DFT results

KYPd2P2 (space group P63/mmc) by PBEsol → logarithmic average phonon frequency ω_log 13.9 meV, London penetration depth λL in the clean limit 56 nm, coherence length ξ of the defect-free superconductor 106 nm, relative spread of the superconducting gap Δk across the Fermi surface 24 %, product λ⟨ω²⟩ of EPC constant and mean square phonon frequency 235 meV²
CuIn2 (space group Fm-3m) by PBEsol → logarithmic average phonon frequency ω_log 11.7 meV, product λ⟨ω²⟩ of EPC constant and mean square phonon frequency 58 meV²
MgPb2H (space group P4/nmm) by PBEsol → logarithmic average phonon frequency ω_log 6.5 meV, London penetration depth λL in the clean limit 43 nm, coherence length ξ of the defect-free superconductor 86 nm, relative spread of the superconducting gap Δk across the Fermi surface 34 %, product λ⟨ω²⟩ of EPC constant and mean square phonon frequency 873 meV²
YMg2 (space group Fd-3m) by PBEsol → logarithmic average phonon frequency ω_log 11.9 meV, London penetration depth λL in the clean limit 68 nm, coherence length ξ of the defect-free superconductor 356 nm, product λ⟨ω²⟩ of EPC constant and mean square phonon frequency 112 meV²
RuRhAs2 (space group Pmn21) by PBEsol → logarithmic average phonon frequency ω_log 11.7 meV, London penetration depth λL in the clean limit 78 nm, coherence length ξ of the defect-free superconductor 543 nm, relative spread of the superconducting gap Δk across the Fermi surface 81 %, product λ⟨ω²⟩ of EPC constant and mean square phonon frequency 116 meV²
HfZr2N3 (space group P-3m1) by PBEsol → logarithmic average phonon frequency ω_log 30.4 meV, London penetration depth λL in the clean limit 30 nm, coherence length ξ of the defect-free superconductor 108 nm, relative spread of the superconducting gap Δk across the Fermi surface 42 %, product λ⟨ω²⟩ of EPC constant and mean square phonon frequency 1111 meV²
PdSeS (space group P213) by PBEsol → logarithmic average phonon frequency ω_log 14.0 meV, London penetration depth λL in the clean limit 82 nm, coherence length ξ of the defect-free superconductor 23 nm, relative spread of the superconducting gap Δk across the Fermi surface 21 %, product λ⟨ω²⟩ of EPC constant and mean square phonon frequency 352 meV²
HfPd5 (space group P-62m) by PBEsol → logarithmic average phonon frequency ω_log 15.0 meV, product λ⟨ω²⟩ of EPC constant and mean square phonon frequency 29 meV²
PbPdTe (space group P213) by PBEsol → logarithmic average phonon frequency ω_log 8.7 meV, product λ⟨ω²⟩ of EPC constant and mean square phonon frequency 43 meV²
Ti4Mo3Zn (space group P4mm) by PBEsol → logarithmic average phonon frequency ω_log 16.3 meV, London penetration depth λL in the clean limit 65 nm, coherence length ξ of the defect-free superconductor 30 nm, relative spread of the superconducting gap Δk across the Fermi surface 83 %, product λ⟨ω²⟩ of EPC constant and mean square phonon frequency 327 meV²
Ca2Ti2P2H (space group I4/mmm) by PBEsol → logarithmic average phonon frequency ω_log 26.6 meV, product λ⟨ω²⟩ of EPC constant and mean square phonon frequency 309 meV²
PdPt3 (space group P63/mmc) by PBEsol → logarithmic average phonon frequency ω_log 11.0 meV, London penetration depth λL in the clean limit 38 nm, coherence length ξ of the defect-free superconductor 156 nm, relative spread of the superconducting gap Δk across the Fermi surface 60 %, product λ⟨ω²⟩ of EPC constant and mean square phonon frequency 102 meV²
CaRhGe2 (space group Cmcm) by PBEsol → logarithmic average phonon frequency ω_log 9.2 meV, London penetration depth λL in the clean limit 55 nm, coherence length ξ of the defect-free superconductor 116 nm, relative spread of the superconducting gap Δk across the Fermi surface 28 %, product λ⟨ω²⟩ of EPC constant and mean square phonon frequency 138 meV²
Li2PdH3 (space group Immm) by PBEsol → logarithmic average phonon frequency ω_log 42.6 meV, London penetration depth λL in the clean limit 47 nm, coherence length ξ of the defect-free superconductor 63 nm, relative spread of the superconducting gap Δk across the Fermi surface 91 %, product λ⟨ω²⟩ of EPC constant and mean square phonon frequency 3260 meV²
ReB3 (rhenium triboride) (space group P-6m2) by PBEsol → logarithmic average phonon frequency ω_log 41.6 meV, product λ⟨ω²⟩ of EPC constant and mean square phonon frequency 1029 meV²
La2Cu (space group C2/m) by PBEsol → logarithmic average phonon frequency ω_log 7.0 meV, London penetration depth λL in the clean limit 79 nm, coherence length ξ of the defect-free superconductor 46 nm, relative spread of the superconducting gap Δk across the Fermi surface 23 %, product λ⟨ω²⟩ of EPC constant and mean square phonon frequency 71 meV²
ZrRh6Si4 (space group P-6m2) by PBEsol → logarithmic average phonon frequency ω_log 18.6 meV, product λ⟨ω²⟩ of EPC constant and mean square phonon frequency 154 meV²
CuBe3 (space group I4/mmm) by PBEsol → logarithmic average phonon frequency ω_log 32.6 meV, London penetration depth λL in the clean limit 29 nm, coherence length ξ of the defect-free superconductor 3732 nm, product λ⟨ω²⟩ of EPC constant and mean square phonon frequency 756 meV²
ScZrZn2 (space group Fm-3m) by PBEsol → logarithmic average phonon frequency ω_log 13.1 meV, London penetration depth λL in the clean limit 71 nm, coherence length ξ of the defect-free superconductor 522 nm, product λ⟨ω²⟩ of EPC constant and mean square phonon frequency 122 meV², μ₀H_c(0 K) 7 mT
Pd2CuH2 (space group I4/mmm) by PBEsol → logarithmic average phonon frequency ω_log 40.7 meV, London penetration depth λL in the clean limit 41 nm, coherence length ξ of the defect-free superconductor 1288 nm, relative spread of the superconducting gap Δk across the Fermi surface 120 %, product λ⟨ω²⟩ of EPC constant and mean square phonon frequency 1369 meV²
RhH2 (rhodium dihydride) (space group P63mc) by PBEsol → logarithmic average phonon frequency ω_log 23.4 meV, London penetration depth λL in the clean limit 41 nm, coherence length ξ of the defect-free superconductor 4219 nm, product λ⟨ω²⟩ of EPC constant and mean square phonon frequency 1565 meV²
NbS (niobium(II) sulfide) (space group P-6m2) by PBEsol → logarithmic average phonon frequency ω_log 19.3 meV, London penetration depth λL in the clean limit 49 nm, coherence length ξ of the defect-free superconductor 19 nm, relative spread of the superconducting gap Δk across the Fermi surface 50 %, product λ⟨ω²⟩ of EPC constant and mean square phonon frequency 715 meV²
ordered Mg0.25Hg0.75 (space group Pm-3m) by PBEsol → logarithmic average phonon frequency ω_log 4.4 meV, London penetration depth λL in the clean limit 33 nm, coherence length ξ of the defect-free superconductor 393 nm, relative spread of the superconducting gap Δk across the Fermi surface 26 %, product λ⟨ω²⟩ of EPC constant and mean square phonon frequency 48 meV²
Li2ZnAl (space group F-43m) by r2SCAN → logarithmic average phonon frequency ω_log 23.2 meV, electron–phonon coupling constant times mean square phonon energy in r2SCAN 276 meV²